| Compound | Space group | Method | Result |
|---|---|---|---|
| Pb3GeSe4 | No. 166 | GFN1-xTB (tight binding) | single-crystal elastic constant C44 96.80 GPa; Poisson's ratio (Voigt–Reuss–Hill average) 0.304; polycrystalline longitudinal sound velocity 4.251 km/s; aggregate shear-wave velocity V_S 2.258 km/s; θ_D^el 259.6 K |
| V3Ta2NbC6 | No. 164 | PET-OMAD-S (machine-learned potential) | minimum optical phonon frequency ω_min at the Γ point (imaginary modes negative) 74.94 cm-1 |